Calculated properties

Compound & Symmetry & Theory & Remark & ΔHf [eV per atom] \\
\hline
GeBi2Sb2S7 & P-3m1, no. 164 & rVV10 & - & -0.4 \\
ordered Mg0.5Hg0.5S & P3m1, no. 156 & PBEsol & - & -0.8 \\
Fe9Ge & C2/m, no. 12 & MS0 & doubtful: it includes the strain energy of another functional's geometry & -0.1 \\
GaZnNO & Pca2_1, no. 29 & vdW-DF-cx & doubtful: it includes the strain energy of another functional's geometry & -1.3 \\